DFT results

According to DFT-r2SCAN, Pb3Sn2Se2Te3 [R3m] has a min. optical phonon freq. at Γ (imag. as negative) of -31.00 cm⁻¹.
According to HSE03, Mg2InN [R-3m] has a theoretical band-gap energy of 0.0 eV.
At the DFT-HSE06 level, AgIn2Ga [Cm] shows a theoretical band-gap energy of 0.0 eV.
According to DFT-HSE06, HgZn4SeTe4 [#8] has a theoretical band-gap energy of 1.3 eV.
According to DFT-r2SCAN, Mg2NbIn [#123] has a volumetric mass density of 5.432 g/cm³, a mean distance to the closest neighbouring atom of 2.994 Å, a lattice constant a of 4.234 Å, a unit cell dimension c of 4.372 Å and a mean Nb-site bond distance (CN = 12) of 3.026 Å.
According to TM, cubic Ca2Sn [Fm-3m] has an atomic volume of 35 Å³ per atom.
At the DFT (LDA) level, Co4AlSi3 [#229] (remark: doubtful: it includes the strain energy of another functional's geometry) shows a heat of formation of -0.6 eV atom⁻¹.
According to DFT-r2SCAN, SnSi2 [#141] (biaxially strained by -2.25% in the (001) plane, cell otherwise fixed) has a theoretical minimum vertical band gap of 0.265 eV.
According to DFT-HSE06, SrAu2InSn [#44] has a heat of formation of -0.5 eV atom⁻¹.
At the DFT-PBEsol level, ZnBiAsSe [R3m] (on the lattice of ZnInAsSe) shows a min. optical phonon freq. at Γ (imag. as negative) of 33.58 cm⁻¹.
According to AM05, Sn4BN3 [#221] has an atomic volume of 14 Å³ per atom.
According to DFT-PBEsol, Ni3InSnSe2 [#166] has a theoretical band-gap energy of 0.0 eV.
At the DFT-HSE06 level, Ga5As2Sb3 [#166] (in the unit cell of In5As2Sb3) (remark: doubtful: this method may have relaxed the cell to another structure than the given one) shows a mean density of states in a window of roughly ±0.2 eV centred on EF of 0.456 states/eV per atom.
At the DFT-PBEsol level, CuAg2Al3S6 [C2] shows an electron band mass of 0.21 mₑ.
At the MS-B86bl level, TiFeB2 [#38] shows a net spin moment of 0.5 Bohr magnetons per atom.
At the SCAN level, HgZn2SeTe2 [P2] shows a mean density of states in a window of roughly ±0.4 eV centred on EF of 0.049 states/eV per atom.